{"formula": "rock-salt SrS", "xc": "PET-OMAD-S+D3(BJ) (machine-learned potential)", "longitudinal wave velocity of the polycrystalline aggregate [km/s]": 5.154, "speed of sound (shear waves, polycrystal) [km/s]": 2.984, "Debye temperature derived from elastic moduli [K]": 334.6}
{"formula": "Mn2CuSn", "sg": "Ama2, no. 40", "xc": "rev-vdW-DF2", "magnetic moment [Bohr magnetons per atom]": 1.08}
{"formula": "Sn2SSe", "sg": "Pmn2_1, no. 31", "case": "substitutional aluminum impurity at the tin site (next to 3 Se), 12.5% Al doping", "xc": "rVV10", "net spin magnetisation per cell [μ_B]": 1, "maximum spin magnetic moment on a single atom [μ_B]": 0.189}
{"formula": "SnSi3O8", "sg": "Pmmm, no. 47", "xc": "SevenNet-l3i5 (machine-learned potential)", "volume [Å³ per atom]": 9.2}
{"formula": "GeSiO4", "sg": "C2221", "case": "Ag substituting for Si, 1 in 4", "xc": "DFT-PBE", "remark": "doubtful: it includes the strain energy of another functional's geometry", "substitution energy [eV]": 10.72}
{"formula": "Al2AsSb", "sg": "R3m", "case": "neutral Al vacancy (next to 1 As and 3 Sb), 28-atom cell", "xc": "DFT (r2SCAN)", "calculated largest energy gap near the Fermi level [eV]": 0.517, "calculated ε(lowest unoccupied) − ε(highest occupied) [eV]": 0.000}
{"formula": "GeSi2", "sg": "P1, no. 1", "case": "substitutional arsenic impurity at the germanium site (next to 1 Ge and 3 Si), site fraction 1/8", "xc": "DFT (r2SCAN)", "remark": "doubtful: it includes the strain energy of another functional's geometry", "substitution energy [eV]": 0.49}
{"formula": "PtTe(11-20)", "sg": "R-3m, no. 166", "case": "7.9-Å-thick slab", "xc": "PET-MAD-S 1.6 (machine-learned potential)", "γ_surf [J/m²]": 0.88}